Computed values

r-TiO2 (rutile phase), (100) film at 0% biaxial strain, space group P42/mnm, the ideal rutile cell's axes by r2SCAN+rVV10 (remark: this method missed its lab check; r2SCAN+rVV10 missed a lab check of how strain shifts anatase's soft mode; undoped rutile TiO2 comes out much too soft) -> frequency of the soft mode polarized along a 111 cm^-1, soft-mode wavenumber along b 111 cm^-1, soft-mode frequency ωs in the c direction 106 cm^-1, soft-mode fraction of the ionic dielectric constant along a 0.99, relative weight of the soft mode in the phonon part of the permittivity (E ∥ b) 0.99, relative weight of the soft mode in the phonon part of the permittivity (E ∥ c) 1
SrTiO3 (perovskite, 8 f.u. cell, 7 Sn in place of Ti), one quasi-random cell, stress-free, space group P-1, pseudocubic axes a ≤ b ≤ c by LDA (remark: the same calculation in r2SCAN+rVV10 missed its lab check; omits the quantum motion that keeps real SrTiO3 non-polar) -> frequency of the soft mode polarized along a 149 cm^-1, soft-mode wavenumber along b 218 cm^-1, soft-mode frequency ωs in the c direction 247 cm^-1, soft-mode fraction of the ionic dielectric constant along a 0.16, relative weight of the soft mode in the phonon part of the permittivity (E ∥ b) 0.11, relative weight of the soft mode in the phonon part of the permittivity (E ∥ c) 0.10
SrTiO3 (perovskite, 8 f.u. cell, 4 Ca in place of Sr), one quasi-random cell, stress-free, space group Pmm2, pseudocubic axes a ≤ b ≤ c by LDA (remark: the same calculation in r2SCAN+rVV10 missed its lab check; the perovskite cell's tilts and polarity may come from its cation order; the cell is polar, so this may be a frozen ferroelectric's response; omits the quantum motion that keeps real SrTiO3 non-polar) -> frequency of the soft mode polarized along a 106 cm^-1, soft-mode wavenumber along b 39 cm^-1, soft-mode frequency ωs in the c direction 64 cm^-1, soft-mode fraction of the ionic dielectric constant along a 0.19, relative weight of the soft mode in the phonon part of the permittivity (E ∥ b) 0.80, relative weight of the soft mode in the phonon part of the permittivity (E ∥ c) 0.13
Ruddlesden–Popper (RP) compound Sr3Ti2O7, (001) film at -2% biaxial strain, space group Ccce, the ideal Ruddlesden-Popper cell's axes a ≤ b by LDA (remark: the same calculation in r2SCAN+rVV10 missed its lab check; r2SCAN+rVV10 missed a lab check of how strain shifts anatase's soft mode) -> frequency of the soft mode polarized along a 165 cm^-1, soft-mode wavenumber along b 165 cm^-1, soft-mode frequency ωs in the c direction 214 cm^-1, soft-mode fraction of the ionic dielectric constant along a 0.18, relative weight of the soft mode in the phonon part of the permittivity (E ∥ b) 0.18, relative weight of the soft mode in the phonon part of the permittivity (E ∥ c) 0.35
SrTiO3 (perovskite, 8 f.u.) with Y-for-Sr substitution (×2) and Sr vacancy (×1), lowest arrangement found, stress-free, space group Pmm2, pseudocubic axes a ≤ b ≤ c by GGA-PBEsol (remark: the same calculation in r2SCAN+rVV10 missed its lab check; the cell is polar, so this may be a frozen ferroelectric's response; omits the quantum motion that keeps real SrTiO3 non-polar) -> frequency of the soft mode polarized along a 89 cm^-1, soft-mode wavenumber along b 90 cm^-1, soft-mode frequency ωs in the c direction 158 cm^-1, soft-mode fraction of the ionic dielectric constant along a 0.21, relative weight of the soft mode in the phonon part of the permittivity (E ∥ b) 0.22, relative weight of the soft mode in the phonon part of the permittivity (E ∥ c) 0.13
Ruddlesden–Popper (RP) compound Ba2ZrO4, (001) film at 0% biaxial strain, space group I4/mmm, the ideal Ruddlesden-Popper cell's axes a ≤ b by r2SCAN+rVV10 (remark: this method missed its lab check; functionals give different space groups; r2SCAN+rVV10 missed a lab check of how strain shifts anatase's soft mode) -> frequency of the soft mode polarized along a 107 cm^-1, soft-mode wavenumber along b 107 cm^-1, soft-mode frequency ωs in the c direction 160 cm^-1, soft-mode fraction of the ionic dielectric constant along a 0.68, relative weight of the soft mode in the phonon part of the permittivity (E ∥ b) 0.68, relative weight of the soft mode in the phonon part of the permittivity (E ∥ c) 0.45
rutile TiO2 with 2 La for Ti and 1 O vacancy in 8 formula units, lowest arrangement found, (101) film clamped to the lattice of SnO2, space group P1, the ideal rutile cell's axes by r2SCAN+rVV10 (remark: this method missed its lab check; the rutile cell is probably only metastable; the rutile cell is partly reconstructed; for one orientation of the dopants; r2SCAN+rVV10 missed a lab check of how strain shifts anatase's soft mode; undoped rutile TiO2 comes out much too soft) -> frequency of the soft mode polarized along a 167 cm^-1, soft-mode wavenumber along b 103 cm^-1, soft-mode frequency ωs in the c direction 206 cm^-1, soft-mode fraction of the ionic dielectric constant along a 0.15, relative weight of the soft mode in the phonon part of the permittivity (E ∥ b) 0.13, relative weight of the soft mode in the phonon part of the permittivity (E ∥ c) 0.13
Ruddlesden-Popper Sr2TiO4 with 2 Sr replaced by K and 2 Ti replaced by Ta per 4 formula units, lowest arrangement found, stress-free, space group P4mm, the ideal Ruddlesden-Popper cell's axes a ≤ b by r2SCAN+rVV10 (remark: this method missed its lab check; functionals disagree on whether it's polar; the cell is polar, so this may be a frozen ferroelectric's response) -> frequency of the soft mode polarized along a 55 cm^-1, soft-mode wavenumber along b 55 cm^-1, soft-mode frequency ωs in the c direction 120 cm^-1, soft-mode fraction of the ionic dielectric constant along a 0.19, relative weight of the soft mode in the phonon part of the permittivity (E ∥ b) 0.19, relative weight of the soft mode in the phonon part of the permittivity (E ∥ c) 0.18